First-principles data

TaBr5 + BCl3 → TaBr4Cl + BBrCl2 (gas-phase ligand exchange) by transition-state theory with Eckart tunneling on PW6B95-D3(BJ)//ωB97X-D3(BJ) (remark: not checked against measurements) -> log10 of the rate constant in cm³ molecule⁻¹ s⁻¹ (100 °C, high-pressure limit) -16.3, log10 of the rate constant in cm³ molecule⁻¹ s⁻¹ (200 °C, high-pressure limit) -16.0, log10 of the rate constant in cm³ molecule⁻¹ s⁻¹ (300 °C, high-pressure limit) -15.8, log10 of the rate constant in cm³ molecule⁻¹ s⁻¹ (400 °C, high-pressure limit) -15.7
bromellite (BeO), oxygen vacancy (V_O), net spin 0 μB at charge -2 and 1 μB at charge -3 by DFT-r2SCAN (remark: one charge is never the lowest (negative U); this method missed its lab check) -> transition level above valence band (-2/-3) 8.04 eV, transition level below conduction band (-2/-3) 0.52 eV
tetragonal SrTiO3, gold-on-titanium substitution (Au_Ti), net spin 1 μB at charge -2 and 0 μB at charge -3 by DFT-HSE06 (remark: one charge is never the lowest (negative U); depends on the cell's size; may include a distortion of the host itself) -> mass-weighted displacement ΔQ between the charge states (-2/-3) 15.10 amu^½ Å, largest displacement of an atom between the charge states (-2/-3) 0.91 Å
anatase TiO2(001) hydroxylated to 4.7 terminal OH groups/nm², C atom (bonded to 2 H, N and C; one of 2 alike) of intact adsorbed trimethyl(pyrrolidino)silane, coverage 0.78 per nm² by HSE06 ΔSCF on r²SCAN+rVV10 geometries (remark: not checked against measurements; the real surface's full reconstruction is left out; at best metastable, as a reacted form is lower) -> core-level C 1s binding-energy shift (relative to C bonded to 2 H, N and C in gaseous SiMe3(NC4H8)) -0.49 eV
protonolysis reaction SiBr2I2(g) + HI(g) → SiBrI3(g) + HBr(g) by ωB97M-V//ωB97X-D3(BJ) -> Eckart tunneling factor at the highest transition state (100 °C) 1.1, Eckart tunneling factor at the highest transition state (200 °C) 1.1, Eckart tunneling factor at the highest transition state (300 °C) 1, Eckart tunneling factor at the highest transition state (400 °C) 1
amorphous Al2O3 film with Mo(110) top and bottom electrodes and 6.2 × 10¹⁴ cm⁻² of extra oxygen, Al atom (bonded to 5 O at 1.81 to 1.94 Å; bonded to the added O; 2.6 Å into the amorphous Al2O3 from the electrode's outer plane) at interstitial O (1.1 Å outside the electrode's outer plane) in a stack by DFT-r2SCAN (remark: one small model of the interface; the stack has a lower, rebuilt form) -> Bader charge of Al (ground state) 2.58 e, gain of electrons on the atom with a core hole (in the bands within about 1 eV of the Fermi level) 0.02
gas-phase dissociative electron attachment e⁻ + RuH(iPr-amd)(CO)2 → Ru(iPr-amd)(CO)2⁻ + H, iPr-amd: N,N'-diisopropylacetamidinato by r²SCAN-D4//ωB97X-D3(BJ) (remark: not checked against measurements) -> thermochemical threshold energy at 0 K 1.04 eV
AlAs (F-43m), Zn_i at the Al-terminated core of the 30° Shockley partial, Burgers vector 1/6⟨112⟩, line along ⟨110⟩, glide plane (111), core structure: glide set, with its core atoms paired along the line, one defect per 16.1 Å of line by DFT-r2SCAN (remark: this method missed its lab check in Si) -> binding energy to the dislocation (positive if they attract, charge 0) 0.94 eV
V2N (P-31m), antimony-on-nitrogen substitution (Sb_N), the lowest of the inequivalent sites by optB86b-vdW on r²SCAN geometries (remark: not checked against measurements) -> solution energy (against bulk Sb and N2) 8.90 eV
solid Re(C8H7)(CO)3 (C8H7 has SMILES C1=Cc2ccc[c-]2C1), molecular crystal, space group P-1, 2 formula units per primitive cell by r²SCAN-D4//rev-vdW-DF2 (remark: the same calculation in rev-vdW-DF2 missed its lab check on differences between like compounds) -> static sublimation energy (no vibrations) 99.7 kJ/mol, sublimation enthalpy at 298 K 94.0 kJ/mol, D4 dispersion part of the static sublimation energy 55.1 kJ/mol
amorphous Ga-Zn-O with Ga:Zn = 2:1, Ga atom (bonded to 4 O; 4.00 Å from the defect) at interstitial H (charge -1; as H on metal; nearest metals Zn at 1.6 Å, Ga at 1.9 Å, Ga at 2.9 Å, Ga at 2.9 Å and Ga at 3.0 Å) by DFT-r2SCAN (remark: not checked against measurements; a learned potential made the glass; usually not the lowest form at this charge; without the cell's charged background, about 0.2 eV higher per unit of positive charge; with the core hole its sign may differ) -> initial-state Ga 1s binding-energy shift (relative to its element's mean in the defect-free film) -0.17 eV, initial-state Ga 1s binding-energy shift (relative to the same atom without the defect) -0.51 eV
GaAs(110) slab, initially bare, with H surface coverage of 17.7 atoms per square nanometre, 1.35 nm² cell by r²SCAN+rVV10 (remark: a rebuilt layer, which a real surface needn't reach) -> mean Bader charge before the modification (surface As bonded to 1 H of the added atoms) -0.68 e, mean Bader charge after the modification (surface As bonded to 1 H of the added atoms) -0.31 e, mean length of the intact back bonds to Ga before the modification (surface As bonded to 1 H of the added atoms) 2.445 Å, mean length of the intact back bonds to Ga after the modification (surface As bonded to 1 H of the added atoms) 2.451 Å
initially bare Si(100), with buckled dimers (p(2×2)), after adding 13.5 F per nm², one impact of a neutral 5 eV H atom, incident along the normal, aimed at a point 0.1 Å from the highest Si atom, on a line that passes 1.30 Å from F 0.8 Å above the top and 1.50 Å from F 0.6 Å above the top, slab at 0 K, at the moment of the greatest force on the projectile by r²SCAN+rVV10 on r²SCAN geometries (remark: not checked against measurements; one trajectory, not a mean) -> potential energy (relative to the slab at rest and the projectile far away) 4.14 eV
amorphous mixed oxide of indium, gallium and zinc in the atomic proportions 3:2:1, Ga atom (bonded to 4 O; 3.67 Å from the defect) at an O vacancy with one H 3.5 Å away (charge -1; as H on metal; the missing O was bonded to 1 Ga and 3 Zn; the metals nearest to the vacant site are Zn at 1.5 Å, Ga at 1.7 Å, Zn at 2.0 Å, In at 3.3 Å and Ga at 3.5 Å) by DFT-r2SCAN (remark: not checked against measurements; a learned potential made the glass; metals trap two of the electrons, and in HSE06 such forms are almost never as stable as charge +1; without the cell's charged background, about 0.2 eV higher per unit of positive charge; with the core hole its sign may differ) -> initial-state Ga 1s binding-energy shift (relative to its element's mean in the defect-free film) 0.26 eV, initial-state Ga 1s binding-energy shift (relative to the same atom without the defect) -0.09 eV
metal–ferroelectric–metal stack (P4mm KNbO3 (001) film, TiN (001) electrodes, short-circuited), 16 cation planes thick, ending in NbO2 below and KO above, rock-salt TiN strained to fit the film, started as one domain, polarized away from the top interface, at the interface that the polarization points toward by r²SCAN+rVV10 (remark: not checked against measurements; the electrode is strained by up to 6.0%) -> areal density of contacts from the film's Nb to the electrode's Ti 25.4 per nm², shortest length of contacts from the film's Nb to the electrode's Ti 2.86 Å, mean length of contacts from the film's Nb to the electrode's Ti 2.86 Å
zinc-blende SiGe (F-43m), Sb on Si's site next to Sn on Ge's site, an ordered alloy, charge +1, atom: Sb with 3 Ge at 2.60 Å and 1 Sn at 2.75 Å, part of the defect by r²SCAN ΔSCF (remark: such values missed their lab check, which had only other elements; one k-point can split like atoms by about 0.3 eV) -> core-level Sb 3d binding-energy shift (relative to Sb on Si's site at charge +1) -0.11 eV, initial-state part of the Sb 3d shift (relative to Sb on Si's site at charge +1) -0.11 eV, final-state (screening) part of the Sb 3d shift (relative to Sb on Si's site at charge +1) 0.00 eV
one additional N atom incorporated in an amorphous W64B20N16 matrix, in one cell, at the most stable site, with nearby atoms W 2.04, W 2.08, W 2.08, W 2.26, W 2.32 Å away, without zero-point energy by RPBE on rescaled r²SCAN geometries (remark: not checked against measurements; a site's energy may be too low, if the glass itself settled; a most stable site has a host atom moved to another place, and a lower one may have been missed; a learned potential made the glass) -> solution energy at the most stable site (per atom, from N2 gas) -1.05 eV
ordered Mg0.75Cd0.25Te (P-43m), aluminum interstitial (Al_i), an ordered alloy by DD-RSH-CAM (remark: a lower state may be missing; spin-orbit coupling matters here, and is left out; this method missed its lab check) -> transition level above valence band (+3/+1) 1.43 eV, transition level below conduction band (+3/+1) 1.92 eV, transition level above valence band (+1/-1) 2.87 eV, transition level below conduction band (+1/-1) 0.48 eV
zinc-blende SiC, manganese-on-silicon substitution (Mn_Si), neutral, 3 unpaired electrons by DFT-HSE06 (remark: rough, as its electronic state depends on the k-points) -> distance from Mn to C (the 3 nearest C) 1.97 Å, distance from Mn to C (the 4th nearest C) 1.97 Å
reaction SiBr* → Br* + Si* on Si-terminated ZrSi2(021) (axes c < a < b) by harmonic transition-state theory on r²SCAN+rVV10//rev-vdW-DF2 (remark: the same calculation in rev-vdW-DF2 missed its lab check on barriers) -> log10 of the forward rate constant in s⁻¹ (200 °C) 5.7, log10 of the forward rate constant in s⁻¹ (300 °C) 6.9, log10 of the forward rate constant in s⁻¹ (400 °C) 7.7, log10 of the backward rate constant in s⁻¹ (300 °C, per site at unit coverages) 2.5
polar orthorhombic (Pca21) ZrO2 with S on 6.25% of the anion sites, stress-free, Zr32O60S4 cell, uniform polarization reversal with the polar and spacer layers swapping roles by r²SCAN+rVV10 -> mean travel of the anions relative to the cations 0.599 Å, effective charge of an anion over its travel -1.96 e
alpha-quartz SiO2, germanium–hydrogen defect pair (Ge_Si–H_i), net spin 0 μB at charge +1 and 1 μB at charge 0 by DFT-r2SCAN (remark: it has rearranged away from the named sites; one charge is never the lowest (negative U); from an extrapolated curve; such values missed their lab check) -> relaxation energy (charge 0, from the geometry of charge +1) 3.42 eV
zinc-blende InP (F-43m), Ga on P's site, charge -1, spin 1/2, about C1 symmetry, nucleus: P with 4 In at 2.56 to 2.57 Å, 4.24 Å from the atom with the most spin by PBEsol on HSE06 geometries (remark: the isotropic part lacks core polarization; in a test radical the isotropic part was over 25% off the all-electron value) -> isotropic ³¹P hyperfine coupling a 56.5 MHz, axial ³¹P hyperfine coupling b (A∥ = a + 2b) 18.7 MHz
hexagonal BN, aluminum–aluminum defect pair (Al_B–Al_B), at the measured lattice, charge +1, spin 1/2, about C2 symmetry, nucleus: N with 2 B at 1.42 to 1.43 Å and 1 Al at 1.77 Å, 2.63 Å from the atom with the most spin, mean of 2 alike by DFT-HSE06 -> principal ¹⁴N hyperfine value (smallest in size) 5.28 MHz, principal ¹⁴N hyperfine value (middle in size) 5.49 MHz, principal ¹⁴N hyperfine value (largest in size) 20.0 MHz, core-polarization part of the isotropic ¹⁴N hyperfine coupling -4.63 MHz
rock-salt MgO with 1 Ti for Mg and 1 Mg vacancy in 16 formula units, lowest arrangement found, stress-free, space group I4/mmm by r²SCAN+rVV10 (remark: not checked against measurements) -> mean bond length of Mg 2.089 Å, shortest bond of Mg 1.965 Å, effective coordination number of Mg 5.9, largest displacement of Mg from its ideal site 0.11 Å, mean bond length of Ti 1.967 Å, shortest bond of Ti 1.922 Å
the aqueous cleavage of the In-O bond of In(OH)2(H2O)-OIn(OH)2(H2O) (a cluster model of In2O3) by H2O2 (keeping its O-O bond), 3 further explicit waters, etchant at 1 mol/L, an alternative to the lowest path found, a path on which the metal first binds the new group by ωB97M-V/C-PCM//B3LYP-D4 (remark: this method missed its lab check; the metal has fewer neighbors than in many solids, so may react far more easily than its film; the metal may hold too few waters; ωB97M-V's barriers on metals are below measured ones; forms with a further bridge, which can be much lower, were left out) -> Gibbs energy barrier at 25 °C (largest rise from the reactants or any minimum reached first) 44.4 kJ/mol
fluorinated α-Al2O3(0001), with 15.3 F per nm², reaction Al(CF3COO)3* → Al vacancy + Al(CF3COO)3(g) at a top Al atom (originally bonded to 3 O and 3 F), 1.37 nm² cell by HSE06-D3(BJ)//r²SCAN+rVV10 (remark: not checked against measurements) -> desorption energy of the etch product 3.05 eV
amorphous mixed oxide of indium, gallium and zinc in the atomic proportions 5:1:6, Zn atom (bonded to 4 O; 3.21 Å from the defect) at interstitial H (charge -1; as a hydroxyl; nearest metals Zn at 2.6 Å, In at 2.7 Å, Ga at 2.8 Å, Zn at 2.8 Å and In at 2.8 Å) by DFT-r2SCAN (remark: such values missed their lab check; a learned potential made the glass; it may ionize in a larger cell; metals trap two of the electrons, and in HSE06 such forms are almost never as stable as charge +1) -> quadrupole coupling C_Q of ⁶⁷Zn 24.5 MHz, field-gradient asymmetry η 0.67
bare Co(0001) surface, ordered monolayer of the phosphonic acid C18H39O3P (R-PO(OH)2 → RPO3H* + ½ H2, R = octadecyl), 4.76 molecules per nm², 1 per cell by optB88-vdW on rev-vdW-DF2 geometries (remark: not checked against measurements; uncertain by about 0.2 μB) -> change in the ferromagnetic slab's spin moment on coating 0.0 μB per molecule
gas-phase protolysis Ru(dmpd)2 + N2H4 → Ru(NH2NH)(dmpd) + Hdmpd, Hdmpd: 2,4-dimethyl-1,3-pentadiene, dmpd: 2,4-dimethylpentadienyl by PBE0-D3(BJ)//ωB97X-D3(BJ) (remark: the same calculation in ωB97M-V missed its lab check on activation energies; the saddle lies below the separated products) -> activation enthalpy at 298 K (from separated reactants, singlet path) 46.9 kJ/mol
amorphous mixed oxide of indium, gallium and zinc in the atomic proportions 2:1:2, nearest metal to an H on metal at an O vacancy holding two H (charge 0) by HSE06 ΔSCF on r²SCAN geometries (remark: not checked against measurements; a learned potential made the glass; some sites include a lasting rearrangement of the glass) -> core-level In 3d binding-energy shift (relative to its element's mean in the defect-free film, mean over 7 sites where that is In) -0.10 eV, core-level In 3d binding-energy shift (relative to its element's mean in the defect-free film, lowest of 7 sites where that is In) -0.41 eV, core-level In 3d binding-energy shift (relative to its element's mean in the defect-free film, highest of 7 sites where that is In) 0.14 eV, scatter (1σ) of the core-level In 3d binding-energy shift (over 7 sites where that is In) 0.17 eV
shorted capacitor of wurtzite Al0.67Sc0.33N (0001) on Al(111) and under Ru(0001), 8 cation planes thick, ordered alloy with zigzag chains of the rarer cation, fcc Al and hcp Ru strained to fit the film, abrupt single-domain model, polarized away from the top interface by r²SCAN+rVV10 (remark: not checked against measurements) -> out-of-plane electric field in the film (negative if it opposes the polarization) -1.8 MV/cm